Relaxed structures from a DFT study of Y on Al's site in a stack of amorphous Al2O3 between Ru(0001) electrodes

They can include metastable forms and reference structures, such as a clean host or a free molecule. Learned potentials proposed many of the starting structures, and made any amorphous part.

A periodic cell (Al55O84Ru75Y), relaxed in r2SCAN:
215
Lattice="9.7515 0 0 0.3751 9.7442 0 0.039 -0.5959 27.3026" pbc="T T T"
Ru 5.948 1.051 0.028
Ru 1.428 2.379 0.01
Ru 2.14 5.008 0.019
Ru 5.518 8.224 0.015
Ru 4.805 -0.026 2.039
Ru 7.447 0.626 2.038
Ru 0.303 1.264 2.028
Ru 8.177 3.222 2.013
Ru 6.313 5.178 1.999
Ru 8.941 5.825 2.047
Ru 1.807 6.488 2.042
Ru 4.419 7.106 2.041
Ru 7.066 7.777 2.016
Ru 9.693 8.418 2.024
Ru 2.551 9.083 2.016
Ru 2.936 1.938 2.085
Ru 5.549 2.598 2.051
Ru 1.03 3.863 2.099
Ru 3.679 4.512 2.066
Ru 3.3 0.413 4.183
Ru 5.936 1.078 4.183
Ru 8.568 1.722 4.176
Ru 1.436 2.352 4.214
Ru 4.063 3.014 4.194
Ru 6.685 3.66 4.173
Ru 9.296 4.307 4.188
Ru 2.184 4.956 4.189
Ru 4.813 5.613 4.172
Ru 7.427 6.261 4.168
Ru 0.294 6.917 4.169
Ru 2.939 7.582 4.163
Ru 5.554 8.211 4.164
Ru 8.196 8.868 4.164
Ru 1.064 9.514 4.186
Ru 4.798 -0.018 6.284
Ru 7.421 0.658 6.297
Ru 5.575 2.578 6.322
Ru 1.041 3.875 6.349
Ru 3.673 4.531 6.322
Ru 6.295 5.162 6.278
Ru 8.937 5.821 6.297
Ru 1.799 6.483 6.269
Ru 4.433 7.119 6.323
Ru 7.045 7.767 6.306
Ru 9.691 8.425 6.304
Ru 2.548 9.084 6.345
Ru 0.294 1.283 6.353
Ru 2.928 1.918 6.369
Ru 8.183 3.233 6.356
Ru 7.396 6.229 8.298
Ru 8.204 8.867 8.301
Ru 3.303 0.388 8.415
Ru 5.877 1.013 8.371
Ru 8.559 1.66 8.421
Ru 1.446 2.348 8.427
Ru 4.047 3.055 8.367
Ru 6.662 3.67 8.409
Ru 9.338 4.375 8.414
Ru 2.19 4.984 8.405
Ru 4.811 5.635 8.368
Ru 0.324 6.908 8.356
Ru 2.886 7.51 8.362
Ru 5.551 8.215 8.398
Ru 1.072 9.482 8.381
O 4.748 -0.033 9.898
O 6.425 3.432 10.324
O 8.597 1.236 10.493
Al 2.759 3.995 10.687
Y 8.29 7.304 10.788
O 1.579 2.524 11.064
Al 9.548 2.549 11.113
O 9.011 4.276 11.241
O 7.254 9.011 11.278
Al 7.192 4.455 11.46
Al 5.225 -0.01 11.656
O 6.673 6.116 11.716
O 4.101 3.654 11.897
Al 7.843 0.615 12.029
O 1.982 5.005 12.003
O 3.83 0.96 12.37
Al 0.307 5.12 12.437
O 6.255 1.278 12.457
Al 2.301 1.755 12.477
O 9.409 6.716 12.533
O 9.128 1.944 12.791
Al 5.405 2.773 12.813
O 4.999 8.453 12.803
O 6.974 3.681 13.017
Al 5.758 6.856 13.04
O 1.586 0.328 13.238
Al 3.214 4.545 13.288
O 8.956 9.239 13.315
O 4.335 5.963 13.518
Al 3.678 9.429 13.667
O 2.413 2.904 13.779
Al 9.725 0.648 14.041
O 9.59 4.385 13.981
Al 8.825 7.598 13.957
Al 8.219 3.211 14.263
O 7.092 7.191 14.286
O 4.844 3.276 14.442
O 2.401 5.213 14.796
O 3.286 8.18 14.977
O 8.545 1.623 15.135
O 10.044 6.981 15.104
O 3.729 0.742 15.165
Al 3.666 6.406 15.224
Al 3.351 2.502 15.257
Al 0.714 5.214 15.297
O 0.544 -0.141 15.581
O 7.377 4.019 15.674
Al 5.58 4.157 15.947
O 5.292 5.952 15.886
Al 6.662 7.295 16.046
Al 1.299 7.951 16.198
O 1.893 2.32 16.423
O 7.981 8.644 16.433
Al 3.904 9.229 16.374
Al 7.754 0.693 16.498
O 3.995 3.524 16.658
O 9.84 4.724 16.776
O 2.61 6.788 16.791
Al 0.895 0.993 16.877
O 6.242 1.412 16.865
O 5.337 8.359 16.898
Al 8.165 4.592 17.218
O 7.552 6.352 17.381
O 2.154 -0.198 17.572
O 9.094 1.19 17.772
Al 2.692 3.087 17.83
O 0.494 8.041 17.784
O 6.185 3.992 17.853
Al 8.553 7.677 18.147
Al 5.637 2.279 18.185
Al 3 6.258 18.389
O 4.742 6.368 18.64
Al 5.671 7.882 18.568
O 3.913 1.959 18.672
O 2.576 4.634 18.837
O 8.623 3.931 18.891
O 1.257 2.56 19.007
O 7.248 8.582 19.041
Al 1.567 8.78 19.03
Al 9.236 2.258 19.234
Al 5.632 4.994 19.199
O 6.616 1.677 19.636
O 2.56 7.43 19.606
O 4.92 8.92 19.742
O 9.059 6.798 19.795
Al 1.67 3.876 20.151
O 6.762 5.866 20.197
O 10.048 9.17 20.175
Al 6.137 0.015 20.289
Al 3.427 1.463 20.283
O 5.025 3.846 20.316
Al 8.525 5.143 20.269
O 2.238 0.156 20.45
Al 3.6 8.239 20.826
O 9.426 1.829 21.049
Al 6.276 2.893 20.951
Al 8.901 8.073 21.08
O 2.697 2.868 21.161
O 7.782 3.823 21.24
O 0.537 4.757 21.171
O 4.806 0.988 21.316
O 7.268 -0.425 21.591
Al 0.72 0.368 21.569
O 4.881 7.302 21.811
Al 6.307 6.228 21.869
O 7.97 6.786 22.299
O 2.598 8.105 22.32
Al 8.431 2.605 22.379
O 6.496 2.354 22.611
O 9.891 8.796 22.597
Al 2.654 2.722 22.895
O 1.657 1.267 23.009
Al 0.603 4.796 22.959
Al 5.038 0.94 23.078
O 5.959 5.057 23.134
Al 7.95 -0.162 23.349
Al 4.131 7.752 23.41
O 4.215 2.435 23.589
O 9.127 3.755 23.58
O 2.154 4.244 23.578
Al 1.456 7.773 23.645
O 3.796 -0.223 23.749
O 8.676 1.389 23.709
O 0.413 6.345 23.733
Al 5.656 3.453 23.881
O 6.297 0.218 23.983
Al 8.474 6.707 24.013
O 5.641 7.425 24.347
O 2.969 6.769 24.358
Al 2.283 0.404 24.451
O 8.278 8.307 24.678
Al 5.934 5.793 24.885
Al 8.563 2.679 25.006
Al 2.888 5.129 25.026
O 1.512 8.95 24.961
O 6.814 3.05 25.137
O 4.627 4.602 25.093
O 7.657 5.698 25.139
Al 6.54 8.728 25.201
O 2.806 1.382 25.797
Ru 6.716 3.042 27.245
Ru 1.109 8.882 27.19
Ru 3.38 -0.171 27.3
Ru 8.615 1.121 27.284
Ru 4.05 2.381 27.292
Ru 9.394 3.691 27.286
Ru 4.815 4.971 27.269
Ru 7.526 5.687 27.262
Ru 0.373 6.26 27.298
Ru 2.986 6.977 27.268
Ru 8.258 8.301 27.25

A periodic cell (Al55O84Ru75Y), relaxed in r2SCAN:
215
Lattice="9.7515 0 0 0.3751 9.7442 0 0.039 -0.5959 27.3026" pbc="T T T"
Ru 5.958 1.037 0.023
Ru 1.439 2.362 0.006
Ru 2.148 4.993 0.013
Ru 5.53 8.205 0.01
Ru 4.816 -0.039 2.035
Ru 7.458 0.611 2.032
Ru 0.314 1.248 2.025
Ru 5.56 2.581 2.046
Ru 8.189 3.205 2.005
Ru 6.324 5.163 1.994
Ru 8.954 5.808 2.04
Ru 1.818 6.472 2.035
Ru 4.43 7.091 2.034
Ru 7.078 7.763 2.01
Ru 9.704 8.402 2.016
Ru 2.562 9.068 2.01
Ru 2.947 1.921 2.079
Ru 1.042 3.847 2.095
Ru 3.688 4.496 2.059
Ru 3.311 0.395 4.178
Ru 5.952 1.058 4.178
Ru 8.576 1.706 4.173
Ru 1.449 2.339 4.21
Ru 4.074 2.996 4.185
Ru 6.701 3.638 4.161
Ru 9.309 4.289 4.182
Ru 2.194 4.937 4.182
Ru 4.82 5.597 4.16
Ru 7.444 6.246 4.163
Ru 0.303 6.903 4.162
Ru 2.949 7.566 4.157
Ru 5.566 8.195 4.154
Ru 8.212 8.854 4.159
Ru 1.075 9.496 4.182
Ru 6.301 5.138 6.249
Ru 4.81 -0.035 6.276
Ru 7.435 0.635 6.307
Ru 0.307 1.264 6.345
Ru 5.585 2.556 6.309
Ru 3.681 4.512 6.309
Ru 8.967 5.797 6.295
Ru 1.809 6.467 6.262
Ru 4.446 7.103 6.307
Ru 7.06 7.765 6.296
Ru 9.699 8.404 6.31
Ru 2.562 9.066 6.341
Ru 2.943 1.899 6.359
Ru 8.205 3.218 6.353
Ru 1.05 3.859 6.353
Ru 7.378 6.211 8.24
Ru 8.216 8.826 8.328
Ru 3.323 0.37 8.412
Ru 5.883 0.994 8.367
Ru 8.577 1.63 8.404
Ru 1.474 2.32 8.411
Ru 4.063 3.036 8.359
Ru 6.677 3.655 8.364
Ru 2.214 4.979 8.386
Ru 4.819 5.611 8.351
Ru 0.335 6.91 8.354
Ru 2.903 7.492 8.354
Ru 5.565 8.195 8.382
Ru 1.09 9.467 8.375
Ru 9.356 4.344 8.472
O 4.768 -0.049 9.934
O 6.559 3.416 10.248
O 8.683 1.184 10.466
Al 2.792 3.982 10.63
Y 8.099 6.891 10.753
O 9.247 4.293 10.994
O 1.661 2.499 11.062
Al 9.565 2.562 11.092
O 7.343 8.816 11.252
Al 5.33 -0.105 11.63
Al 6.124 4.357 11.594
O 6.346 6.068 11.754
Al 7.952 0.462 11.947
O 4.374 3.775 11.937
O 2.072 4.986 11.979
Al 0.34 5.072 12.321
O 3.985 1.124 12.506
O 6.383 1.091 12.478
Al 2.332 1.763 12.497
O 9.383 6.656 12.467
O 9.195 1.935 12.767
O 4.954 8.5 12.814
Al 5.349 2.41 13.027
O 6.844 3.544 12.99
Al 5.7 6.924 13.131
O 1.663 0.338 13.252
Al 3.231 4.6 13.297
O 9.058 9.204 13.288
O 4.323 5.986 13.6
Al 3.33 -0.284 13.747
O 2.512 2.949 13.759
O 9.578 4.368 13.89
Al 8.84 7.567 13.875
Al 9.74 0.659 14.037
Al 8.179 3.204 14.182
O 7.091 7.236 14.278
O 4.907 3.137 14.578
O 2.374 5.24 14.785
O 3.315 8.185 15.013
O 8.512 1.614 15.095
O 10.017 6.976 15.073
O 3.717 0.755 15.234
Al 0.677 5.199 15.225
Al 3.342 2.528 15.317
Al 3.649 6.401 15.294
O 0.559 -0.135 15.58
O 7.395 4.04 15.643
O 5.31 5.962 15.906
Al 5.595 4.153 15.986
Al 6.679 7.309 16.062
Al 1.255 7.938 16.192
O 1.874 2.328 16.424
Al 3.891 9.227 16.43
Al 7.739 0.709 16.486
O 7.968 8.66 16.463
O 3.92 3.641 16.673
O 9.863 4.712 16.731
O 2.59 6.801 16.811
Al 0.89 0.993 16.892
O 6.228 1.424 16.87
O 5.335 8.36 16.926
Al 8.196 4.597 17.186
O 7.574 6.348 17.376
O 2.142 -0.178 17.608
O 9.078 1.203 17.758
Al 2.655 3.122 17.84
O 6.174 3.981 17.835
O 0.48 8.047 17.785
Al 5.638 2.273 18.21
Al 8.543 7.684 18.161
Al 2.978 6.257 18.409
O 4.723 6.359 18.649
Al 5.656 7.873 18.593
O 3.897 1.968 18.65
O 8.622 3.945 18.871
O 2.533 4.648 18.87
O 1.236 2.558 19.006
Al 1.553 8.785 19.037
O 7.233 8.567 19.063
Al 9.208 2.261 19.232
Al 5.629 4.985 19.187
O 6.637 1.666 19.634
O 2.546 7.44 19.613
O 4.905 8.931 19.75
O 9.052 6.8 19.8
Al 1.637 3.866 20.168
O 6.747 5.862 20.193
O 10.033 9.179 20.175
Al 6.133 0.011 20.295
Al 3.419 1.47 20.271
O 5.023 3.811 20.274
Al 8.511 5.143 20.266
O 2.231 0.163 20.465
Al 3.584 8.246 20.832
O 9.42 1.837 21.048
Al 6.26 2.872 20.956
Al 8.894 8.073 21.089
O 2.687 2.868 21.16
O 7.766 3.811 21.221
O 0.511 4.756 21.179
O 4.817 1.02 21.302
O 7.259 -0.424 21.6
Al 0.708 0.377 21.574
O 4.869 7.3 21.798
Al 6.297 6.231 21.87
O 7.964 6.782 22.294
O 2.587 8.094 22.321
Al 8.42 2.61 22.378
O 6.494 2.355 22.618
O 9.884 8.798 22.597
Al 2.647 2.722 22.895
O 1.648 1.271 23.012
Al 0.592 4.797 22.966
Al 5.038 0.945 23.073
O 5.947 5.054 23.126
Al 7.944 -0.159 23.357
Al 4.124 7.747 23.401
O 4.21 2.437 23.582
O 9.111 3.76 23.577
O 2.145 4.244 23.575
Al 1.45 7.77 23.649
O 3.79 -0.223 23.722
O 8.674 1.392 23.706
O 0.404 6.346 23.736
Al 5.65 3.456 23.887
O 6.29 0.222 23.989
Al 8.464 6.704 24.012
O 5.645 7.425 24.316
Al 2.283 0.402 24.446
O 2.969 6.766 24.359
O 8.271 8.304 24.676
Al 5.923 5.801 24.887
Al 8.559 2.68 25.007
Al 2.884 5.125 25.026
O 1.513 8.95 24.958
O 6.809 3.042 25.137
O 4.625 4.598 25.088
O 7.647 5.69 25.13
Al 6.53 8.722 25.198
O 2.818 1.37 25.791
Ru 6.724 3.026 27.242
Ru 8.266 8.283 27.245
Ru 1.118 8.868 27.188
Ru 3.391 -0.186 27.292
Ru 8.624 1.106 27.279
Ru 4.061 2.366 27.288
Ru 9.404 3.673 27.279
Ru 4.825 4.96 27.267
Ru 7.534 5.672 27.256
Ru 0.381 6.247 27.291
Ru 2.994 6.963 27.262
